DFT results

We ran r2SCAN meta-GGA on a Zn atom (bonded to 3 O and 1 H; to 4 O without the defect; 1.97 Å from the defect) at an O vacancy holding one H (charge +1; as H on metal; the missing O was bonded to 1 In and 3 Zn; nearest metals Zn at 1.9 Å, In at 1.9 Å, Zn at 2.0 Å, Zn at 3.1 Å and Zn at 3.2 Å) in amorphous InGaZnO4 of low density (4.75 g/cm³) (remark: not checked against measurements; a learned potential made the glass; without the cell's charged background, about 0.2 eV higher per unit of positive charge; with the core hole its sign may differ) and found that its Zn 1s binding energy shift without final-state effects, relative to the Zn average in the defect-free film is 0.93 eV and its initial-state contribution to the Zn 1s binding energy shift, referenced to the same atom with no defect present is 0.71 eV.